zinc-blende GaAs (F-43m), Cl on As's site, charge 0, atom: Cl with 4 Ga at 2.41 to 2.98 Å, part of the defect | r²SCAN ΔSCF (remark: such values missed their lab check, which had only other elements; one k-point can split like atoms by about 0.3 eV) | Cl 2p binding energy minus that of chlorine substituting for arsenic in charge state +2 -0.91 eV | initial-state Cl 2p binding-energy shift with respect to the Cl_As defect with charge +2 -1.08 eV | final-state screening term in ΔE_B(Cl 2p) relative to Cl_As(q = +2) 0.17 eV
elemental silicon-I, Clᵢ-C_Si, charge -1, atom: Cl with 1 Si at 2.04 Å and 1 C at 2.49 Å, part of the defect | HSE06 ΔSCF on r²SCAN geometries (remark: such values missed their lab check, which had only other elements; one k-point can split like atoms by about 0.3 eV) | Cl 2p core-level binding energy shift relative to interstitial Cl in charge state +1 -1.97 eV